[LAK on r²SCAN geometries] amorphous InGaZnO_x (In/Ga/Zn molar ratio 4/2/3), In atom (neighbours O at 2.00, 2.11, 2.23 and 2.38 Å; H at 2.08 Å; nearest metal Zn at 2.88 Å; 2.03 Å from the defect) at an O vacancy holding one H (charge 0; as H on metal; the missing O was bonded to 3 In; nearest metals In at 2.0 Å, In at 2.0 Å, In at 2.3 Å, Zn at 2.8 Å and Zn at 3.0 Å) (remark: a learned potential made the glass; it may ionize in a larger cell; this form is never the stable one in HSE06): Ns↑ − Ns↓ in the atom's PAW sphere = 0.007 electrons, p component of the local spin magnetization in the PAW sphere = 0.023 electrons, nd↑ − nd↓ in the atom's PAW sphere = 0.014 electrons